DFT results

| Compound | Symmetry | Case | Theory | Remark | Result |
|---|---|---|---|---|---|
| alpha-aluminum(III) oxide | - | Pd_Al center, charge -2, spin 1/2, about C1 symmetry, nucleus: O with 3 Al at 1.78 to 1.88 Å and 1 Pd at 2.41 Å, 2.41 Å from the atom with the most spin | r2SCAN on HSE06 geometries | - | quadrupolar coupling constant χ of oxygen-17 2.91 MHz; local spin population from Voronoi analysis 0.020 electrons |
| gas-phase dissociative ionization e⁻ + Y(OH)(OiPr)2 → Y(OH)(OiPr) + OiPr⁺ (rearranged) + 2 e⁻ | - | - | PBE0-D3(BJ)//ωB97X-D3(BJ) | not checked against measurements | thermochemical onset at 0 K 10.24 eV |
| copper | Fm-3m, No. 225 | cleavage along a (111) plane doped with Bi at Cu sites, 9.04 Bi per nm² or 1 per 2 primitive cells of the plane, neutral cell, cut between atomic planes 2.06 Å apart | r2SCAN+rVV10 on r2SCAN geometries | not checked against measurements; the guests by themselves already part the crystal | change in unrelaxed cleavage energy per Bi atom with respect to the pristine crystal -1.60 eV; maximum traction under rigid separation (estimated at the r2SCAN peak-traction opening) 7.48 GPa; relative change in peak traction compared with the pure crystal, estimated at the r2SCAN peak opening -69.0 % |
| tungsten silicide | I4/mmm, No. 139 | solute Zr atoms, rich limits set by the pure elements or spontaneous vacancies, ignoring other compounds | r2SCAN | this method missed its lab check; may not be converged with the cell's size; this route is in doubt | W-rich equilibrium activation enthalpy of diffusion via V_W, with its most stable site as the zero of energy 10.18 eV; equilibrium Ea for W-vacancy-assisted diffusion from the ground-state site, Si-rich 9.25 eV |
| polar orthorhombic (Pca21) HfO2 with Al on 6.25% of the cation sites and H on 3.12% of the anion sites | - | stress-free, one quasi-random Hf30Al2O62H2 cell, uniform polarization reversal with the polar and spacer layers swapping roles | PBEsol | not checked against measurements; another path to the same state is lower | energy barrier to polarisation reversal, ΔEb 92.5 meV per formula unit |
| the reaction SiH4* → SiH3* + H* on Si-terminated PtSi(011) (axes b < a < c) precovered with 15.8 Si per nm² | - | 1.58 nm² cell | r2SCAN+rVV10//rev-vdW-DF2 | the same calculation in rev-vdW-DF2 missed its lab check on clean surfaces' barriers; the search may have missed a lower arrangement of the layer | activation barrier relative to the adsorbed reactant 0.53 eV; saddle-point energy with respect to the gaseous reactant 0.27 eV; difference in gas-referenced transition-state energy between the covered and clean surfaces (covered − clean) 0.21 eV |
| 2H-MoS2 | P63/mmc | C on S's site next to a vacancy of S, 2H polytype, at the measured lattice, charge 0, C3v symmetry, local vibrational mode: the 2nd highest of 2 | HSE06 | - | ω_harm 536 cm⁻¹ |
| the first transition state in the aqueous cleavage of the Sn-N bond of Sn(OH)3-NHSn(OH)3 (a cluster model of the oxidised surface of a nitride of Sn) by H3PO4 | - | 3 further explicit waters, etchant at 1 mol/L, a path on which the metal first binds the new group; at this point: Sn-O forms and H transfer | ωB97M-V/SMD//B3LYP-D4 | - | bond order (Wiberg) of the Sn–N linkage to the departing fragment 0.57; IAO partial charge of the central Sn 1.95 e; partial charge on the leaving nitrogen from intrinsic atomic orbital analysis -0.95 e; WBI(Sn–O, forming) 0.08 |